{"compound": "InFeBi₂O₆", "space_group": "No. 146", "method": "r2SCAN+U", "root mean square atomic displacement (O, ∥ c, 298 K) [Å]": 0.095, "r.m.s. amplitude of thermal vibration of O transverse to the c-axis at T = 298 K [Å]": 0.093}
{"compound": "ZrMgO₃", "space_group": "No. 161", "system": "valence-band holes", "method": "r2SCAN with spin–orbit coupling", "remark": "The holes are so heavy that they may hop rather than move in bands, which the calculation assumes", "thermopower at room temperature for a doping level of 1e+18 cm⁻³ [μV K⁻¹]": 853, "thermopower at room temperature for a doping level of 1e+19 cm⁻³ [μV K⁻¹]": 655, "thermopower at room temperature for a doping level of 1e+20 cm⁻³ [μV K⁻¹]": 456, "thermopower at room temperature for a doping level of 1e+21 cm⁻³ [μV K⁻¹]": 258}
{"compound": "ZrPbO₄", "space_group": "No. 109", "system": "n-type carriers", "method": "r2SCAN with spin–orbit coupling", "thermopower at 900 K for a doping level of 1e+18 cm⁻³ [μV K⁻¹]": -486, "thermopower at 900 K for a doping level of 1e+19 cm⁻³ [μV K⁻¹]": -291, "thermopower at 900 K for a doping level of 1e+20 cm⁻³ [μV K⁻¹]": -122}
{"compound": "Al₂Ca₅P₆", "space_group": "No. 55", "system": "n-type carriers", "method": "HSE06 with spin–orbit coupling", "thermopower at room temperature for a doping level of 1e+18 cm⁻³ [μV K⁻¹]": -463, "thermopower at room temperature for a doping level of 1e+19 cm⁻³ [μV K⁻¹]": -270, "thermopower at room temperature for a doping level of 1e+20 cm⁻³ [μV K⁻¹]": -114, "thermopower at room temperature for a doping level of 1e+21 cm⁻³ [μV K⁻¹]": -11}
{"compound": "GdSiO", "space_group": "No. 166", "method": "r2SCAN", "cell volume per atom [Å³/atom]": 17.8}
{"compound": "ScRbO₂", "space_group": "No. 166", "system": "valence-band holes", "method": "HSE06 with spin–orbit coupling", "thermopower at 900 K for a doping level of 1e+18 cm⁻³ [μV K⁻¹]": 876, "thermopower at 900 K for a doping level of 1e+19 cm⁻³ [μV K⁻¹]": 678, "thermopower at 900 K for a doping level of 1e+20 cm⁻³ [μV K⁻¹]": 480, "thermopower at 900 K for a doping level of 1e+21 cm⁻³ [μV K⁻¹]": 282}
{"compound": "CaSnSiS4", "space_group": "P21/m", "method": "r2SCAN and r2SCAN+rVV10", "remark": "has imaginary modes", "ε∞": 6.42, "refractive index": 2.53, "refractive index anisotropy (Δn)": 0.305, "sub-bandgap reflectance": 0.188, "electronic polarisability [Å³ per formula unit]": 24.6, "highest LO frequency of the IR-active modes [cm^-1]": 591}
{"compound": "SrO₂", "space_group": "No. 15", "system": "valence-band holes", "method": "r2SCAN with spin–orbit coupling", "thermopower at room temperature for a doping level of 1e+18 cm⁻³ [μV K⁻¹]": 783, "thermopower at room temperature for a doping level of 1e+19 cm⁻³ [μV K⁻¹]": 585, "thermopower at room temperature for a doping level of 1e+20 cm⁻³ [μV K⁻¹]": 387, "thermopower at room temperature for a doping level of 1e+21 cm⁻³ [μV K⁻¹]": 198}